Simulation summary

| Formula | Space group | Functional | Position of the strongest infrared absorption band [cm⁻¹] | Intensity of the strongest IR band [km/mol] | Total infrared intensity [km/mol] | Highest polar longitudinal optical phonon frequency [cm⁻¹] |
|---|---|---|---|---|---|---|
| hexagonal Tb(OH)$_{3}$ | #176 | r2SCAN meta-GGA | 146 | 1317 | 2975 | 3804 |